First-principles data

According to r²SCAN, interstitial O near the interface of Al2O3 on cation-terminated In0.5Ga0.5As(001) (0.7 Å into the In0.5Ga0.5As from interface 2, the lower cation-terminated (001) face of In0.5Ga0.5As against Al2O3, bonded to 1 As + 1 In at charge +2, bonded to 1 Al + 1 Ga + 1 In at charge -2, Fermi level at the VBM of In0.5Ga0.5As, against O2 molecules) (remark: one site in one model; includes a wider rearrangement of the stack; the defect moves or rebonds away from this site; not converged with the cell's size; its depth differs with its charge; not checked against measurements) has a formation energy (q = -1) of -0.77 eV. At the HSE06+D3(BJ) level, interstitial H near the h-BN/monolayer WSe2 interface (0.5 Å into the monolayer WSe2 from interface 2, bonded to 1 N at charge +1, bonded to 1 B at charge -1, Fermi level at the VBM of monolayer WSe2, against H2 molecules) (remark: one site in one model; includes a wider rearrangement of the stack; not converged with the cell's size; not checked against measurements) shows a formation energy (q = +1) of 0.38 eV. At the HISS level, an H interstitial near the interface of pseudomorphic In0.5Ga0.5As with InP(001) (1.1 Å into the InP from interface 1, bonded to 1 P at charge +1, bonded to 2 In at charge -1, Fermi level at the VBM of In0.5Ga0.5As, against H2 molecules) (remark: one site in one model; its depth differs with its charge; not checked against measurements) shows a formation energy (q = +1) of 0.39 eV. According to rev-vdW-DF2, Al(EtCp)I adsorbed on Al-terminated NiAl(100) (remark: this method missed its lab check; an adsorbate's ring lies on the surface, and has nearly left its metal) has a formation energy relative to Al(s), CH4(g), HI(g) and H2(g) of 3.34 eV. At the HSE06 level, Ge on Si's site near the interface of SiO2 on Si0.75Ge0.25(001) strained to Si (1.8 Å into the amorphous SiO2 from interface 2, at a site bonded to 4 O, Fermi level at the VBM of Si0.75Ge0.25, against Ge and Si) (remark: one site in one model; not checked against measurements) shows a formation energy (q = 0) of 3.26 eV. At the optB88-vdW//rev-vdW-DF2 level, COOH(ads) on Mo(110) with an initial EtCp coverage of 2.3 per nm² (slab area 1.75 × 10⁻¹⁴ cm² per cell) (remark: the same calculation in rev-vdW-DF2 missed its lab check on clean surfaces) shows a ΔE_f (vs. H2O(g), CH4(g), H2(g)) of 0.76 eV. At the rev-vdW-DF2 level, H(ads) on Ir(111) with an existing PF3 coverage of 2.9 nm⁻² (slab area 1.03 × 10⁻¹⁴ cm² per cell) (remark: this method missed its lab check on clean surfaces) shows a H2(g)-referenced formation energy of -0.47 eV and an E_ads − E_ads(clean surface), positive if weaker of 0.03 eV. According to rev-vdW-DF2, CH2C(CH)O adsorbate on Al/Cu-terminated η2-CuAl(001) slab (axes b < c < a) (remark: this method missed its lab check) has a ΔE_f (vs. CH4(g), H2O(g), H2(g)) of 2.20 eV. At the r²SCAN level, N on O's site near the interface of amorphous Al2O3 on amorphous InGa3Zn2O8 (6.3 Å into the amorphous InGa3Zn2O8 from interface 1, at a site bonded to 1 Ga + 2 In + 1 Zn, Fermi level at the VBM of amorphous InGa3Zn2O8, against N2 molecules and O2 molecules) (remark: one site in one model; includes a wider rearrangement of the stack; not converged with the cell's size; an unsure charge correction; not checked against measurements) shows a formation energy (q = +5) of -2.39 eV and a formation energy (q = +3) of 0.23 eV. At the r2SCAN+rVV10//rev-vdW-DF2 level, CCCHC(CF)O on the θ-CuAl2(101) surface terminated by Al and Cu (remark: the same calculation in rev-vdW-DF2 missed its lab check) shows an E_f (vs. CH4(g), H2O(g), HF(g), H2(g)) of 8.71 eV. At the HSE06 level, interstitial hydrogen near the Al2O3/Si(001) heterointerface (7.9 Å into the Si from interface 2, the lower (001) face of Si against Al2O3, bonded to 2 Si at charge +1, bonded to 1 Si at charge -1, Fermi level at the VBM of Si, against H2 molecules) (remark: one site in one model; its depth differs with its charge; not checked against measurements) shows a formation energy (q = +1) of 0.89 eV. At the HISS level, interstitial H near the interface of SiO2 on relaxed Si0.25Ge0.75(001) (8.7 Å into the Si0.25Ge0.75 from interface 1, bonded to 1 Ge + 1 Si at charge +1, bonded to 1 Si at charge -1, Fermi level at the VBM of Si0.25Ge0.75, against H2 molecules) (remark: one site in one model; not checked against measurements) shows a formation energy (q = 0) of 1.85 eV. At the HISS level, In-on-Al substitutional defect near the amorphous Al2O3/amorphous InGaZn4O7 heterointerface (1.7 Å into the amorphous Al2O3 from interface 2, at a site bonded to 5 O, Fermi level at the VBM of amorphous InGaZn4O7, against tetragonal In and fcc Al) (remark: one site in one model; a hybrid's energy for a metal is a doubtful reference; not checked against measurements) shows a formation energy (q = 0) of 4.40 eV. At the HSE06 level, interstitial H near the interface of orthorhombic Hf0.5Zr0.5O2(100) on amorphous SiO2 (6.4 Å into the amorphous SiO2 from interface 1, bonded to 1 O at charge +1, bonded to 1 Si at charge -1, Fermi level at the VBM of orthorhombic Hf0.5Zr0.5O2, against H2 molecules) (remark: one site in one model; its depth differs with its charge; not checked against measurements) shows a formation energy (q = -1) of 6.10 eV. At the r2SCAN+rVV10//rev-vdW-DF2 level, atomic H adsorbed on Si-terminated NbSi2(10-12) precovered with 11.7 O per nm² (1.53 nm² cell) (remark: the same calculation in rev-vdW-DF2 missed its lab check on clean surfaces; the surface itself rearranges; the layer has a lower arrangement that the search missed; may include a further rebuilding of the surface) shows a H2(g)-referenced formation energy of -0.26 eV and an E_ads − E_ads(clean surface), positive if weaker of 0.28 eV. According to r²SCAN, O_i near the a-HfO2/a-SiO2 interface (site in a-SiO2 at 4.0 Å from interface no. 1, bound to 2 O in the +2 state and to 3 Hf in the -2 state, Fermi energy at the a-HfO2 valence band edge, vs. O2 molecules) (remark: one site in one model; the defect moves or rebonds away from this site; not checked against measurements) has a formation energy (q = 0) of 1.40 eV.